Computed values

SiH3Cl adsorbed on Si-terminated NiSi2(111) precovered with 3.3 (EtCp) per nm², cell cross-section 1.54 nm^2 by rev-vdW-DF2 (remark: the layer has a lower arrangement that the search missed; the search may have missed a lower arrangement of the layer) → longest Si–H bond in the adsorbed species 1.49 Å, d(Si–Cl) in the adsorbate 2.08 Å
SiH4 adsorbed on Ni/Si-terminated NiSi(111) precovered with 1.3 (Cp) per nm², 1.54 nm² cell by rev-vdW-DF2 (remark: an adsorbed state may be short-lived) → longest Si–H bond in the adsorbed species 1.50 Å
cyclo[C(CH2CH3)(SiH3)CHCHCHCH] adsorbate on the Ru/Si-terminated (110) facet of RuSi (CsCl type) by rev-vdW-DF2 → longest Si–H bond in the adsorbed species 1.82 Å
Si2H6* on Rh(111) at an acac precoverage of 1.3 nm⁻², 1.57 nm² cell, acac: acetylacetonate by rev-vdW-DF2 (remark: an adsorbed state may be short-lived; only a state on top of the layer, and a chemisorbed one may have been missed; it may split as it lands) → longest Si–H bond in the adsorbed species 1.50 Å, r(Si–Si) within the adsorbate 2.35 Å
Si2H6 adsorbed on Si-terminated CoSi2(111) precovered with 3.6 CO per nm², 1.12 nm² cell by rev-vdW-DF2 → longest Si–H bond in the adsorbed species 1.50 Å, r(Si–Si) within the adsorbate 2.35 Å
Si2H6 adsorbed on Mo(110) with an Cl precoverage of 8.9 nm⁻², cell cross-section 1.12 nm^2 by rev-vdW-DF2 (remark: an adsorbed state may be short-lived) → longest Si–H bond in the adsorbed species 1.50 Å, r(Si–Si) within the adsorbate 2.35 Å
SiH2N(CH3)2 on the Si-terminated IrSi(011) surface (axes b < a < c) by rev-vdW-DF2 (remark: some starts fell apart, so it may be short-lived) → longest Si–H bond in the adsorbed species 1.70 Å